Computed values

* Y2Sc3AlN6 (Cm): PBEsol enthalpy of formation -1.75 eV per atom
* NiPt4Mo2Si5 (Pm), uniaxially strained by +2% along [001]: r2SCAN cell volume per atom 14.8 A^3/atom
* GaIn3Se3S (P3m1), (0001)-plane biaxial strain: -3%: PBE+D3(BJ) lowest zone-centre optic mode frequency (negative when imaginary) 18.06 1/cm
* Hf2ZrNbO8 (Amm2), +1.5% uniaxial strain along [100]: SCAN calculated E_gap 0.00 eV